DFT results

| formula | symmetry | theory | result |
|---|---|---|---|
| Sr6In2P | P2_1/c | DFT (r2SCAN) | Bader partial charge averaged over Sr sites 1.16 e; Bader partial charge averaged over In sites -2.41 e; Bader partial charge averaged over P sites -2.16 e |
| RbCoRuCl6 | C2 | r2SCAN+U+rVV10 | Bader partial charge averaged over Rb sites 0.89 e; Bader partial charge averaged over Co sites 1.27 e; Bader partial charge averaged over Ru sites 1.23 e; Bader partial charge averaged over Cl sites -0.56 e |
| CsMn2SnBr8 | P-3 | r2SCAN+U+rVV10 | Bader partial charge averaged over Cs sites 0.87 e; Bader partial charge averaged over Mn sites 1.30 e; Bader partial charge averaged over Sn sites 1.43 e; Bader partial charge averaged over Br sites -0.61 e |
| C16H11CdIN2O | P-1 | r2SCAN+rVV10 | Bader partial charge averaged over N sites -1.34 e; Bader partial charge averaged over H sites 0.07 e; Bader partial charge averaged over Cd sites 1.17 e; Bader partial charge averaged over C sites 0.16 e; Bader partial charge averaged over O sites -1.25 e; Bader partial charge averaged over I sites -0.55 e |
| KBa2Nb3O10 | P4/mmm | DFT (r2SCAN) | Bader partial charge averaged over K sites 0.91 e; Bader partial charge averaged over Ba sites 1.59 e; Bader partial charge averaged over Nb sites 2.81 e; Bader partial charge averaged over O sites -1.25 e |
| HgInNpI6 | P312 | r2SCAN+U | Bader partial charge averaged over Hg sites 0.00 e; Bader partial charge averaged over In sites 1.23 e; Bader partial charge averaged over Np sites 1.86 e; Bader partial charge averaged over I sites -0.51 e |
| VNiPd | Pmmn | DFT (r2SCAN) | Bader partial charge averaged over V sites 1.10 e; Bader partial charge averaged over Ni sites -0.47 e; Bader partial charge averaged over Pd sites -0.64 e |
| CaSc2SiN4 | Cmcm | DFT (r2SCAN) | Bader partial charge averaged over Ca sites 1.51 e; Bader partial charge averaged over Sc sites 1.91 e; Bader partial charge averaged over Si sites 3.10 e; Bader partial charge averaged over N sites -2.10 e |
| Ti2IrCu | P4/mmm | DFT (r2SCAN) | Bader partial charge averaged over Ti sites 1.43 e; Bader partial charge averaged over Ir sites -2.03 e; Bader partial charge averaged over Cu sites -0.84 e |
| Ba8Cu2Ag | C2/m | DFT (r2SCAN) | Bader partial charge averaged over Ba sites 0.62 e; Bader partial charge averaged over Cu sites -1.56 e; Bader partial charge averaged over Ag sites -1.82 e |
| V4W5Cr | P4/mmm | DFT (r2SCAN) | Bader partial charge averaged over V sites 0.74 e; Bader partial charge averaged over W sites -0.64 e; Bader partial charge averaged over Cr sites 0.23 e |
| K2Ni12As7 | P-6 | DFT (r2SCAN) | Bader partial charge averaged over K sites 0.68 e; Bader partial charge averaged over Ni sites 0.11 e; Bader partial charge averaged over As sites -0.39 e |
| TmPdSn | P-62m | DFT (r2SCAN) | Bader partial charge averaged over Tm sites 1.62 e; Bader partial charge averaged over Pd sites -1.35 e; Bader partial charge averaged over Sn sites -0.28 e |
| CaYPd5P2 | P4/mmm | DFT (r2SCAN) | Bader partial charge averaged over Ca sites 1.34 e; Bader partial charge averaged over Y sites 1.85 e; Bader partial charge averaged over Pd sites -0.47 e; Bader partial charge averaged over P sites -0.41 e |
| ZrV2Al5 | I4/mmm | DFT (r2SCAN) | Bader partial charge averaged over Zr sites 0.78 e; Bader partial charge averaged over V sites 0.23 e; Bader partial charge averaged over Al sites -0.25 e |
| BaMn3(P2O7)2 | P21/c | r2SCAN+U | Bader partial charge averaged over Ba sites 1.71 e; Bader partial charge averaged over Mn sites 1.62 e; Bader partial charge averaged over P sites 3.87 e; Bader partial charge averaged over O sites -1.57 e |
| CrRh6In5 | Cmmm | DFT (r2SCAN) | Bader partial charge averaged over Cr sites 0.90 e; Bader partial charge averaged over Rh sites -0.71 e; Bader partial charge averaged over In sites 0.68 e |
| BaSrCa2Te4 | P2/m | r2SCAN+rVV10 | Bader partial charge averaged over Ba sites 1.38 e; Bader partial charge averaged over Sr sites 1.49 e; Bader partial charge averaged over Ca sites 1.49 e; Bader partial charge averaged over Te sites -1.46 e |
| SrMgRuGa2 | P4/mmm | DFT (r2SCAN) | Bader partial charge averaged over Sr sites 1.35 e; Bader partial charge averaged over Mg sites 1.32 e; Bader partial charge averaged over Ru sites -2.18 e; Bader partial charge averaged over Ga sites -0.25 e |
| Ba2V3F12 | P-1 | r2SCAN+U | Bader partial charge averaged over Ba sites 1.77 e; Bader partial charge averaged over V sites 1.96 e; Bader partial charge averaged over F sites -0.79 e |
| Sc2Au | P-62m | DFT (r2SCAN) | Bader partial charge averaged over Sc sites 1.48 e; Bader partial charge averaged over Au sites -2.96 e |
| BaSrCl2F2 | P4mm | DFT (r2SCAN) | Bader partial charge averaged over Ba sites 1.65 e; Bader partial charge averaged over Sr sites 1.70 e; Bader partial charge averaged over Cl sites -0.82 e; Bader partial charge averaged over F sites -0.86 e |
| Na3NiGa2O6 | C2/m | r2SCAN+U | Bader partial charge averaged over Na sites 0.86 e; Bader partial charge averaged over Ni sites 1.42 e; Bader partial charge averaged over Ga sites 1.95 e; Bader partial charge averaged over O sites -1.31 e |
| CaSc2Pd3 | P4/mmm | DFT (r2SCAN) | Bader partial charge averaged over Ca sites 1.32 e; Bader partial charge averaged over Sc sites 1.60 e; Bader partial charge averaged over Pd sites -1.51 e |
| Cs3ThU3Se8 | R-3m | r2SCAN+rVV10 | Bader partial charge averaged over Cs sites 0.79 e; Bader partial charge averaged over Th sites 2.20 e; Bader partial charge averaged over U sites 1.85 e; Bader partial charge averaged over Se sites -1.26 e |
| La4Pd7Au | P-1 | DFT (r2SCAN) | Bader partial charge averaged over La sites 1.49 e; Bader partial charge averaged over Pd sites -0.75 e; Bader partial charge averaged over Au sites -0.67 e |
| Mg2FeRuP2 | Ibam | DFT (r2SCAN) | Bader partial charge averaged over Mg sites 1.62 e; Bader partial charge averaged over Fe sites 0.09 e; Bader partial charge averaged over Ru sites -0.57 e; Bader partial charge averaged over P sites -1.37 e |
| Ca2LaRhO6 | P2_1/c | DFT (r2SCAN) | Bader partial charge averaged over Ca sites 1.59 e; Bader partial charge averaged over La sites 2.08 e; Bader partial charge averaged over Rh sites 1.86 e; Bader partial charge averaged over O sites -1.19 e |
| Y2Pt4AuGa3 | P-4m2 | DFT (r2SCAN) | Bader partial charge averaged over Y sites 1.87 e; Bader partial charge averaged over Pt sites -1.15 e; Bader partial charge averaged over Au sites -0.59 e; Bader partial charge averaged over Ga sites 0.49 e |
| Y2Pd2O7 | Fd-3m | DFT (r2SCAN) | Bader partial charge averaged over Y sites 2.27 e; Bader partial charge averaged over Pd sites 1.53 e; Bader partial charge averaged over O sites -1.08 e |
| ScZrAgIn | F-43m | DFT (r2SCAN) | Bader partial charge averaged over Sc sites 1.45 e; Bader partial charge averaged over Zr sites 1.12 e; Bader partial charge averaged over Ag sites -1.17 e; Bader partial charge averaged over In sites -1.40 e |
| Ba2ZnIn4Ga3 | P-4m2 | DFT (r2SCAN) | Bader partial charge averaged over Ba sites 1.24 e; Bader partial charge averaged over Zn sites -0.25 e; Bader partial charge averaged over In sites -0.22 e; Bader partial charge averaged over Ga sites -0.45 e |